DFT results

Compound  Space group  expt.  Theory  Result
Mn3Pt5  Cmmm, No. 65  -  r²SCAN  mean atoms-in-molecules (AIM) charge on Mn 1.02 e; mean atoms-in-molecules (AIM) charge on Pt -0.61 e
trigonal PuGa3  -  PuGa3 (Ni3Sn type, P63/mmc): density = 9.48 g/cm³ (X-ray)  r²SCAN  shear modulus μ 45.4 GPa; modulus of elasticity 113 GPa; lateral contraction ratio ν 0.25; theoretical density 9.69 g/cc; modulus of hydrostatic compression 74.8 GPa; Ranganathan–Ostoja-Starzewski anisotropy index 0.18
Y2Au2Zn  P4/mbm, No. 127  -  r²SCAN  density of states at the Fermi level 0.80 per eV per atom
Ag2F3  C2/c, No. 15  -  r²SCAN  V/N 14.6 Å³/atom
BaAs2  Pc  -  r2SCAN+rVV10 shifted to the HSE06 gap  n(0) 3.44; electronic part of the relative permittivity (εel) 11.9; 589 nm refractive index 3.86; long-wavelength Δn 0.607; birefringence (λ = 589 nm) 0.675; energy at which direct absorption first reaches 1 per micrometre 0.94 eV
NaAgZn2Cl6  C2/c  -  r2SCAN+rVV10 shifted to the HSE06 gap  n (λ = 589 nm, E at 16° to c) 1.77; refractive index n along [010] at λ = 589 nm 1.78; n(589 nm) at 27° from the a axis 1.79
Ag4Sb3Te8  C2/m  -  r2SCAN+rVV10  mean atoms-in-molecules (AIM) charge on Ag 0.19 e; mean atoms-in-molecules (AIM) charge on Sb 0.52 e; mean atoms-in-molecules (AIM) charge on Te -0.29 e
Au2SiTe3  Imm2  -  r2SCAN+rVV10  closest Si–Te contact distance 2.52 angstrom; closest Au–Te contact distance 2.68 angstrom